{"formula": "IrHfBiO₆", "sg": "P3̄1c, #163", "xc": "r²SCAN", "heat of formation [eV per atom]": -1.9}
{"formula": "ULi₂At₆", "sg": "P3̄1m, #162", "xc": "r2SCAN+rVV10", "heat of formation [eV per atom]": -1.0}